DFT results

Formula	Symmetry	Functional	Remark	Result
LiLaNiSn	F4̄3m, cubic	r2SCAN	-	average atomic basin volume of lithium from Bader analysis 3.6 Å³; average atomic basin volume of lanthanum from Bader analysis 22.8 Å³; average atomic basin volume of nickel from Bader analysis 19.5 Å³; average atomic basin volume of tin from Bader analysis 32.0 Å³
Rb₂TlMn₂F₇	I4/mmm, tetragonal	r²SCAN+U	-	electron occupation of the 4p subshell per rubidium atom 6.0; band center ε_4p − E_VBM of occupied Rb states -9.67 eV; electron occupation of the 6s subshell per thallium atom 1.9; band center ε_6s − E_VBM of occupied Tl states -3.35 eV; electron occupation of the 6p subshell per thallium atom 0.4; band center ε_6p − E_VBM of occupied Tl states -4.47 eV
ordered MgIn₀.₂₅Ga₃.₇₅	P4/mmm, tetragonal	r2SCAN	-	electron occupation of the 5s subshell per indium atom 1.1; centroid of the occupied In 5s PDOS (EF = 0) -4.72 eV; electron occupation of the 5p subshell per indium atom 1.7; centroid of the occupied In 5p PDOS (EF = 0) -4.71 eV; electron occupation of the 4s subshell per gallium atom 1.3; centroid of the occupied Ga 4s PDOS (EF = 0) -5.56 eV
K₃SmEr₂O₆	C2/m, monoclinic	r²SCAN shifted to the HSE06 gap	4f levels left out	energy at which direct absorption first reaches 1 per micrometre 5.68 eV; calculated absorption onset relative to the band gap 0.21 eV; energy at which direct absorption first reaches 10 per micrometre 5.82 eV; optical absorption coefficient for vertical transitions at a wavelength of 589 nm 0.00 per μm; ideal solar conversion efficiency of a 0.5 micron thick PV cell without phonon-assisted absorption 0.0 %
Hf₄BiAs₂P	P6̄m2, hexagonal	r2SCAN	-	cell volume per atom 20.6 A^3/atom
Sc2Mg2Hf	I4/mmm	r2SCAN	-	mean Bader charge on scandium atoms 1.04 e; mean Bader charge on magnesium atoms -0.33 e; mean Bader charge on hafnium atoms -1.43 e
Tl3YSe3	P21/m	r²SCAN+rVV10	-	cell volume per atom 31.3 A^3/atom
Y₂PdZn	P4/mmm, tetragonal	r2SCAN	-	cell volume per atom 21.9 A^3/atom
C₂₀H₂₀I₃N₄O₂Re	P1̄, triclinic	r²SCAN+rVV10	-	absolute value of eQV_zz/h at the oxygen nucleus 5.02 MHz; position of the highest-frequency peak in the oxygen NQR spectrum 1.51 MHz
Mo9O26	P2/c	r²SCAN+U	-	stiffness matrix element C11 257 GPa; stiffness matrix element C12 61.6 GPa; stiffness matrix element C13 102 GPa; stiffness matrix element C22 99.6 GPa; stiffness matrix element C23 52.4 GPa; stiffness matrix element C33 206 GPa
SrAu₂Ga₃	C2/m, monoclinic	r2SCAN	-	cell volume per atom 21.4 A^3/atom
ScHf5Zr6	Cmmm	r2SCAN	-	spectral width of the hyperbolic regime 0.00 eV; interband ε2 averaged over 800–2500 nm 33
C3H9In	R-3	r²SCAN+rVV10	-	In-site Vzz 50.9 ×10²¹ V/m²; quadrupole asymmetry parameter for indium 0.16; absolute value of eQV_zz/h at the indium nucleus 950 MHz; position of the highest-frequency peak in the indium NQR spectrum 158 MHz
RbIrSbO6	P312	r2SCAN	-	energy separation to the next valence band of the same spin 0.10 eV
CrIrSe₄	P2₁/c, monoclinic	r2SCAN	-	Cr-site Vzz 0.91 ×10²¹ V/m²; quadrupole asymmetry parameter for chromium 0.41; absolute value of eQV_zz/h at the chromium nucleus 3.30 MHz; position of the highest-frequency peak in the chromium NQR spectrum 1.69 MHz
Li₂MgPb	Fm3̄m, cubic	r2SCAN	-	absorptive part of the interband relative permittivity at 3 eV 14; absorptive part of the interband relative permittivity at 5 eV 3.7